First-principles data

r²SCAN run on orthorhombic Al2PSb [#26], ε_biax = +1% in the (001) plane finished: energy relative to the unstrained cell = 2.429 meV/atom, mean in-plane stress, positive in tension = 1.556 GPa
MACE-MPA-0 (machine-learned potential) run on cubic NiSiTa [#216], ε_biax = +2% in the (001) plane finished: energy relative to the unstrained cell = 11.86 meV/atom, mean in-plane stress, positive in tension = 6.156 GPa
MS0 run on trigonal At3CsRb2 [#164], ε_biax = -0.5% in the (0001) plane finished: energy relative to the unstrained cell = 0.109 meV/atom, mean in-plane stress, positive in tension = -0.053 GPa
MS-PBEl run on orthorhombic Mg2S3TeZn2 [#38], -3.6% strain applied along the [010] axis finished: energy relative to the unstrained cell = 7.815 meV/atom, uniaxial stress, positive in tension = -3.002 GPa